Calculated properties

Crystal & Symmetry & System & Functional & Result & measured \\
\hline
MoTc6Ni & P-6m2 & - & PBEsol & compression modulus 306 GPa & - \\
Pt2Ga3Ge & #62 & - & r2SCAN & hyperbolic window width ΔE 0.00 eV; C*ab 14; lightness in CIE L*a*b* colour space 81; colour coordinate a* 5; colour coordinate b* 13; minimum plasma frequency over polarization directions 6.04 eV & - \\
BiZr2O2 & #139 & (102) surface & r2SCAN & work function Φ 3.63 eV & - \\
CsAu9Ga16 & #123 & - & r2SCAN+rVV10 & current spin polarisation (positive for majority spin) 0.00 %; r.m.s. velocity on the Fermi surface 7.81 10⁵ m/s; lowest Drude plasma frequency in any crystal direction 1.90 eV; ρλ 16.5 10⁻¹⁶ Ω m²; minimum ρλ over the transport axes 11.8 10⁻¹⁶ Ω m²; ρλ figure of merit along the least favorable axis 83.6 10⁻¹⁶ Ω m² & - \\
ZrI2 (zirconium diiodide) & #194 & - & r2SCAN+rVV10 & ΔEf -1.02 eV per atom & ZrI2 (phase not stated): formation enthalpy = -259 kJ/mol (298 K) \\
ZnInAl3As4Se & #160 & temperature: 300 & r2SCAN & r2SCAN Boltzmann-transport lattice thermal conductivity κl along the best-conducting direction at 300 K 19.62 W/(m·K); isotropic average of the lattice thermal conductivity tensor at 300 K without isotopic disorder (phonon Boltzmann equation, r2SCAN meta-GGA) 16.54 W/(m·K); Γ_4ph/Γ_total of heat-carrying phonons at 300 K (r2SCAN, BTE) 11.3 %; phonon mean free path at 50% cumulative lattice thermal conductivity at 300 K (BTE, r2SCAN) 118.8 nm; lattice thermal conductivity κa at 300 K from r2SCAN BTE calculations 19.62 W/(m·K); BTE-calculated b-direction phonon thermal conductivity κph at 300 K in r2SCAN 19.62 W/(m·K) & - \\
Y2BiTe3 & #115 & - & r2SCAN+rVV10 & magnetic moment per atom 0.00 μB per atom & - \\
B1 gallium arsenide & - & - & r2SCAN & modulus of rigidity 29 GPa; E 79 GPa & GaAs (F-43m): shear modulus = 48.7 GPa, Young's modulus = 118 GPa \\